DFT results

Within LDA, a 4-layer stack of H-MoTe2 in AbA BcB AbA BcB stacking (sites labeled bottom to top, uppercase for anions, external vertical field D/ε0, upward taken as positive, frozen geometry, potential in the vacuum above minus that below, external linear potential removed) (remark: not checked against measurements) is found to have an electrostatic potential difference at -2 V/nm (above minus below, excluding the applied field's own drop) of -5139.5 mV, an electrostatic potential difference at -1 V/nm (above minus below, excluding the applied field's own drop) of -2603.0 mV, an electrostatic potential difference at -0.4 V/nm (above minus below, excluding the applied field's own drop) of -1083.7 mV, an electrostatic potential difference at 0 V/nm (above minus below, excluding the applied field's own drop) of -70.3 mV, an electrostatic potential difference at 0.4 V/nm (above minus below, excluding the applied field's own drop) of 943.1 mV and an electrostatic potential difference at 1 V/nm (above minus below, excluding the applied field's own drop) of 2462.4 mV.